DFT results

The (211) facet of L12 Pt3Ga was studied in r²SCAN, where its work function equals 4.99 eV.